Measurements on ZnSe (F-43m) find a band gap of 2.7 eV (zincblende, 298 K). zinc(II) selenide (ZnSe) was studied in DSH, where its theoretical band gap equals 2.84 eV. In the lab, CoSb2 (P21/c) shows a band gap of 0.17 eV (thermal gap). tetragonal cobalt diantimonide (CoSb$_{2}$) in I4/mcm, tetragonal was studied in HSEsol, where its theoretical band gap equals 0.00 eV. ZrIr2SSe5 in Cm was studied in HISS, where its theoretical band gap equals 0.00 eV. tetragonal LiLa$_{2}$CuO$_{2}$S$_{2}$ in P$\bar{4}$m2, tetragonal (+1.6% biaxial strain in the (100) plane) was studied in HISS, where its theoretical band gap equals 3.70 eV. tetragonal cobalt palladium platinum nitride CoPdPt$_{2}$N in P4/mmm, tetragonal was studied in HSE06, where its theoretical band gap equals 0.00 eV. Measurements on Mg0.5Zn0.5O (alloy) find a band gap of 4.5 eV (film). MgZnO2 in R3m (at 5 GPa) was studied in LDA, where its theoretical band gap equals 1.75 eV. As measured, unstrained CoB (Pnma) has a band gap of 0 eV (a metal, no gap). Within HSE06, hexagonal cobalt monoboride (CoB) in P6$_{3}$/mmc, hexagonal (on the lattice of IrB) is found to have a theoretical band gap of 0.00 eV. GaAl2P2Sb in Imm2 was studied in PBEsol0, where its theoretical band gap equals 2.06 eV. Within HSE06, orthorhombic gallium aluminum antimonide Ga$_{3}$AlSb$_{4}$ in Amm2, orthorhombic (+1.2% uniaxial strain along [001]) is found to have a theoretical band gap of 0.82 eV. In2AlNSb2 in P3m1 was studied in r²SCAN, where its theoretical band gap equals 0.00 eV. Measurements on PdSe2 (orthorhombic, Pbca) find a band gap of 0.4 eV (polycrystal, thermal gap, p-type). 1T-PdSe2 in P-3m1 was studied in OFR2, where its theoretical band gap equals 0.00 eV. As measured, unstrained ZnSiP2 (I-42d) has a band gap of 2.14 eV (124 K, pseudodirect or indirect, weak, E perpendicular to c, possibly defect-related, absorption). chalcopyrite zinc silicon diphosphide in I$\bar{4}$2d, tetragonal (+1.5% biaxial strain in the (001) plane) was studied in HSE06, where its theoretical band gap equals 1.84 eV. orthorhombic intermetallic Hf$_{3}$Ir$_{6}$Zn$_{2}$Ga in Immm, orthorhombic was studied in HSEsol, where its theoretical band gap equals 0.00 eV. Within HISS, Hf3FeCo2Pt6 in C2/m is found to have a theoretical band gap of 0.00 eV. Within RS-DDH, BaLaCuS2Se in Cmcm is found to have a theoretical band gap of 2.40 eV. tetragonal intermetallic Y$_{2}$ScAg in P4mm, tetragonal (on the lattice of Y2ScZn) was studied in HSEsol, where its theoretical band gap equals 0.00 eV.